First-principles data

Task: estimate the DFT-PBEsol result for the band of the symmetric As-H stretch of AsH2 bonded to Ge (one mode per cell) at the reacting site after the step AsH3(g) → AsH2* + H* (at the two atoms of one dimer (bare Ge and bare Ge)) on clean Ge(001)-2×1 (2.6 nm² cell) (remark: the product may have lower forms).
Answer: bond length averaged over the stretching bonds 1.538 angstrom

Q: What does PBE0-D3(BJ)/SMD//B3LYP-D4 with no outer waters give for the aqueous complexation reaction Pb(H3SiO4)(H2O)3⁺ + H3SiO4⁻ = Pb(H3SiO4)2(H2O)2⁰ + H2O (ligand, in any protonation state: silicate) (remark: the same calculation in ωB97M-V/SMD missed its lab check; the method's mean absolute error on like measurements is 10.0 log units)?
A: The lg K for complex formation at 25 °C is 9.5.